Calculated properties

crystal  space group  case  method  remark  lowest optical phonon at the zone centre (negative if imaginary) [cm⁻¹]
L10 iron palladium  -  -  GGA-PBEsol  -  175.6
Ni₃Pt₂Co₂  R3m  -  MACE-MPA-0 (machine-learned potential)  -  45.35
AlInS₃  P6₃/mmc  (10-10) plane strained biaxially by +1%  GGA-PBEsol  -  -66.55
Mg₂BaSi₂O₇  C2/c  (001) plane strained biaxially by +4.5%  GGA-PBEsol  -  33.68
Co₄Nb₃Ge₄  Immm  -  PET-OMat-S (machine-learned potential)  -  50.23
Hf₂PbBaO₆  Pmm2  -  MACE-MPA-0 (machine-learned potential)  -  28.87
Ni₂Ba₃O₅  Cmmm  -  rigid-ion Morse (force field)  doubtful: it relaxed to a cell whose proportions differ from the given one's by over 8%  35.26
Al₄NiCoRh₂  R-3m  -  GGA-PBEsol  -  122.5
In₂SeS  P-6m2  -  rev-vdW-DF2  -  18.32
AlNi₂Mg  P4/mmm  -  vdW-DF-cx  -  169.5
Zn₆NiIr  Pmm2  -  GGA-PBEsol  -  78.61
W₅Mn₂  C2/m  -  MACE-MPA-0 (machine-learned potential)  -  96.38
ScLuNa₂Te₄  P2/m  -  GGA-PBEsol  -  46.11
HfSnS3Se  Pm  -  vdW-DF2  doubtful: this method may have relaxed the cell to another structure than the given one  49.58
Pt₂Cr₂TiTa₃  I4mm  -  MACE-MPA-0 (machine-learned potential)  -  -40.05
HfPbSe₃  Pm-3m  -  SevenNet-0 (machine-learned potential)  -  -65.23
Hf6C  P-31m  -  PET-OMAD-S (machine-learned potential)  -  88.26
XeC₂O₄F₂  C2/m  (100) plane strained biaxially by -1.5%  rVV10  -  55.53
InSiS₃  P-31m  -  MACE-MPA-0+D3(BJ) (machine-learned potential)  -  47.51
FeRh₂Nb  P4/mmm  -  SevenNet-0 (machine-learned potential)  -  115.6
FeMn₂Ge₃  Cmmm  -  DFT-LDA  -  140.0
BiKSTe  R3m  -  DFT-LDA  -  79.68
Co₂RuTa  P4/mmm  +2.4% [100] uniaxial strain  r²SCAN  -  143.4
Ba4NiSbO8  Cmmm  -  SevenNet-0 (machine-learned potential)  -  72.06